{"formula": "K2NaUBr6", "sg": "Fm-3m", "xc": "r²SCAN", "remark": "doubtful: it includes the strain energy of another functional's geometry", "enthalpy of formation [eV atom⁻¹]": -1.93}
{"formula": "C20Br14N4", "sg": "P-1", "case": "at p = 3 GPa", "xc": "r²SCAN+D3(BJ)-ATM", "remark": "doubtful", "reciprocal of the direction-averaged inverse hole effective mass [m₀]": 1.778}